DFT results

antimony replacing one aluminum atom in the outermost layer of the (110) surface of CoAl terminated by aluminum and cobalt
functional: rev-vdW-DF2
remark: this method missed its lab check on pure metals
substitution energy E_sub with SbH3 gas minus 3/2 H2 as the Sb reservoir and solid Al as the Al reservoir: -1.76 eV
impurity segregation energy, E(this site) − E(same site type 4.1 Å deep): -2.42 eV

Ge in place of one Nb atom 4.1 Å below the Si-terminated NbSi2(10-12) surface
functional: r2SCAN+rVV10 on rescaled rev-vdW-DF2 geometries
remark: the same calculation in rev-vdW-DF2 missed its lab check on pure metals
ΔE_sub (Ge from Ge(s), Nb to Nb(s)): 4.78 eV

substitutional Ge atom in the top layer of Ir(100)
functional: rev-vdW-DF2
remark: this method missed its lab check on pure metals; the real surface reconstructs, unlike this one
ΔE_sub (Ge from Ge(s), Ir to Ir(s)): -1.19 eV
impurity segregation energy, E(this site) − E(same site type 3.8 Å deep): -1.79 eV

substitutional W at the Ir site 0.6 Å below the Si-terminated IrSi(011) surface, axes b < a < c
functional: BEEF-vdW on rescaled rev-vdW-DF2 geometries
remark: the same calculation in rev-vdW-DF2 missed its lab check on pure metals
ΔE_sub (W from W(s), Ir to Ir(s)): 2.18 eV
impurity segregation energy, E(this site) − E(same site type 3.5 Å deep): 0.44 eV

substitutional Zn at a site 4.6 Å below the Mo(100) surface
functional: BEEF-vdW on rescaled rev-vdW-DF2 geometries
remark: the same calculation in rev-vdW-DF2 missed its lab check on pure metals
ΔE_sub (Zn from Zn(s), Mo to Mo(s)): 0.88 eV

substitutional Nb on the W site in amorphous W2N, mean over sites
functional: RPBE on r2SCAN geometries
remark: not checked against measurements; a learned potential made the glass
substitution energy relative to bulk Nb and bulk W: -0.58 eV

one F-for-Al substitution 2.8 Å deep in RuAl(100) with Al termination
functional: RPBE on rescaled rev-vdW-DF2 geometries
remark: the same calculation in rev-vdW-DF2 missed its lab check on pure metals
substitution energy of F for Al (F referenced to gas-phase HF minus ½ H2, Al to solid Al): 5.87 eV
impurity segregation energy, E(this site) − E(same site type 5.8 Å deep): -0.20 eV

substitutional Ti at a site 0.7 Å below the Ru(10-10) surface
functional: BEEF-vdW on rescaled rev-vdW-DF2 geometries
remark: the same calculation in rev-vdW-DF2 missed its lab check on pure metals
ΔE_sub (Ti from Ti(s), Ru to Ru(s)): -1.52 eV
impurity segregation energy, E(this site) − E(same site type 4.6 Å deep): -0.43 eV

δ-Ni2Si(100) slab in which one Si atom 3.5 Å below the Ni-terminated surface is replaced by Cu, axes b < a < c
functional: r2SCAN+rVV10 on rescaled rev-vdW-DF2 geometries
remark: the same calculation in rev-vdW-DF2 missed its lab check on pure metals; the clean slab may be magnetic
ΔE_sub (Cu from Cu(s), Si to Si(s)): 1.81 eV

Si-terminated PtSi(011) slab with one Sn atom substituted for Si in its uppermost atomic plane, axes b < a < c
functional: RPBE on rescaled rev-vdW-DF2 geometries
remark: the same calculation in rev-vdW-DF2 missed its lab check on pure metals
Sn-for-Si substitution energy vs. α-Sn(s) and Si(s): -0.53 eV
impurity segregation energy, E(this site) − E(same site type 5.1 Å deep): -1.52 eV

substitutional I at a site 2.4 Å below the Al(111) surface, I relaxes off the site
functional: RPBE on rescaled rev-vdW-DF2 geometries
remark: the same calculation in rev-vdW-DF2 missed its lab check on pure metals; in this small cell a structure with slid planes lies lower
substitution energy of I for Al (I referenced to gas-phase HI minus ½ H2, Al to solid Al): 2.55 eV
impurity segregation energy, E(this site) − E(same site type 4.7 Å deep): -0.36 eV

substitutional Ag at a site 2.1 Å below the Cu(111) surface
functional: BEEF-vdW on rescaled rev-vdW-DF2 geometries
remark: the same calculation in rev-vdW-DF2 missed its lab check on pure metals
ΔE_sub (Ag from Ag(s), Cu to Cu(s)): 0.48 eV
impurity segregation energy, E(this site) − E(same site type 4.1 Å deep): 0.00 eV

substitutional Cu at the Si site 4.9 Å below the Ni/Si-terminated NiSi(111) surface, axes b < a < c
functional: RPBE on rescaled rev-vdW-DF2 geometries
remark: the same calculation in rev-vdW-DF2 missed its lab check on pure metals
ΔE_sub (Cu from Cu(s), Si to Si(s)): 1.13 eV

Na on W's site in amorphous WN, mean over sites
functional: r2SCAN
remark: not checked against measurements; a learned potential made the glass
substitution energy relative to bulk Na and bulk W: 0.21 eV

substitutional Ru at a site 1.9 Å below the Pd(100) surface
functional: r2SCAN+rVV10 on rescaled rev-vdW-DF2 geometries
remark: the same calculation in rev-vdW-DF2 missed its lab check on pure metals
ΔE_sub (Ru from Ru(s), Pd to Pd(s)): 0.51 eV
impurity segregation energy, E(this site) − E(same site type 3.9 Å deep): 0.03 eV

one P-for-Al substitution 1.1 Å deep in Al3Ta(110) with Al termination
functional: r2SCAN+rVV10 on rescaled rev-vdW-DF2 geometries
remark: the same calculation in rev-vdW-DF2 missed its lab check on pure metals
substitution energy E_sub with PH3 gas minus 3/2 H2 as the P reservoir and solid Al as the Al reservoir: 0.29 eV
impurity segregation energy, E(this site) − E(same site type 4.0 Å deep): -0.12 eV